First-principles data

Crystal & Space group & System & Functional & Remark & Electron effective mass [electron masses] & lab value \\
\hline
C$_{18}$H$_{18}$Cl$_{2}$N$_{2}$O$_{2}$ & P$\bar{1}$ & -2% equibiaxial strain in (010) & HSE06+D3(BJ) & - & 3.19 & - \\
β-SnS & Cmcm & +2% biaxial strain in the (010) plane, other dimensions held & HSE06 hybrid DFT & - & 0.24 & unstrained SnS (Pnma): electron mass 0.45 m_e (density-of-states, approximate) \\
AuLaO$_{2}$ & Pnnm & +1% equibiaxial strain in (010) & HSE06 hybrid DFT & - & 0.39 & - \\
CS$_{2}$ & Pbcn & P = 6 GPa & HSE06+D3(BJ) & - & 0.71 & - \\
BaZnO2 & P3121 & +2% uniaxial strain along [0001], other dimensions held & GGA-PBEsol & - & 0.37 & - \\
O$_{2}$Te & Ima2 & shear strain of +3% between the [001] and [100] directions & GGA-PBEsol & - & 0.45 & - \\
wurtzite BP & P6$_{3}$mc & shear strain of +2.25% between the [1$\bar{1}$00] and [11$\bar{2}$0] directions & r2SCAN meta-GGA & - & 0.31 & unstrained BP (zincblende, F-43m): electron mass 0.67 m_e (300 K) \\
Na$_{3}$SiTe$_{3}$ & C2/m & - & HLE17 & doubtful & 0.52 & - \\
C$_{10}$H$_{4}$Cl$_{2}$N$_{4}$S$_{4}$ & P2$_{1}$/c & - & rVV10 & - & 1.42 & - \\
layered hexagonal MgMoN$_{2}$ & - & +1.5% equibiaxial strain in (0001) & GGA-PBEsol & - & 0.57 & - \\
MgO$_{2}$Zn & P3m1 & - & r2SCAN meta-GGA & - & 0.28 & - \\
LiNaS$_{2}$Zn & P3m1 & biaxially strained by +1.5% in the (0001) plane, cell otherwise fixed & HSE12 & - & 0.23 & - \\
AlGeInMgO$_{6}$ & R3 & with the lattice vectors of MgAlInSnO$_{6}$ & r2SCAN meta-GGA & - & 0.28 & - \\
chalcopyrite As$_{2}$SiZn & - & uniaxial strain ε = +2.4% along [001] & GGA-PBEsol & doubtful & 0.07 & - \\
CIN & Pmmn & P = 1.5 GPa & r2SCAN+D3(BJ) & doubtful & 1.22 & - \\
Mg$_{3}$Se$_{5}$TeZn$_{3}$ & P3m1 & - & r2SCAN meta-GGA & - & 0.17 & - \\
CdF$_{6}$Tl$_{2}$Zn & Fm$\bar{3}$m & - & HSE06 hybrid DFT & - & 0.56 & - \\
Mg2CdZnS4 & P3m1 & -1.2% biaxial strain in the (0001) plane & DFT-LDA & - & 0.20 & - \\
CsNa$_{2}$Se$_{3}$TaTe & Cm & - & WC & - & 0.91 & - \\
Na2SiMoN4 & I-4 & +4.5% biaxial strain in the (001) plane & HISS & - & 0.99 & - \\
C$_{10}$H$_{4}$Br$_{2}$N$_{4}$S$_{4}$ & P2$_{1}$/c & P = 2 GPa & TASK & - & 1.70 & - \\
C$_{10}$H$_{22}$MnN$_{4}$O$_{16}$P$_{4}$ & P$\bar{1}$ & P = 2.5 GPa & rVV10 & doubtful & 5.85 & - \\
K$_{4}$Se$_{4}$Th & C2/m & - & r2SCAN meta-GGA & - & 0.55 & - \\
MoO3-II & P21/m & +3% shear strain between [100] and [010] & DFT-LDA & doubtful & 1.06 & - \\